First-principles data

[r2SCAN+rVV10] OH-terminated α-cristobalite SiO2(101) with 4.9 single Si-OH groups per nm², band of the C-H stretch of CH bonded to two C and Hf (8 modes per cell) at the reacting site after the step O-H* + Hf(MeCp)2Me(OMe) → O-Hf(MeCp)2(OMe)* + CH4, 1.6 nm² surface cell (remark: the product may have lower forms): mean length of the stretching bonds = 1.081 Å, Cartesian force constant between the bond's two atoms (along the bond) = 33.6 eV/Å²
[PBEsol] clean Si(111)-2×2 with adatoms, band of the Si-B stretch of BH2 bonded to Si (mixed with the motion of the slab's own bonds; one mode per cell) at the reacting site after the step BH3(g) → BH2* + H* (at an adatom and the nearest rest atom (bare Si and bare Si)), 1.5 nm² surface cell (remark: the product may have lower forms): mean length of the stretching bonds = 1.932 Å
[r2SCAN+rVV10] β-Si3N4(0001) with 6.0 NH2 and 6.0 NH per nm², band of the antisymmetric N-H stretch of weakly hydrogen-bonded NH2 bonded to Si (9 modes per cell), 1.5 nm² cell: mean length of the stretching bonds = 1.011 Å, Cartesian force constant between the bond's two atoms (along the bond) = 41.8 eV/Å², hydrogen-bond length from H to N = 2.24 Å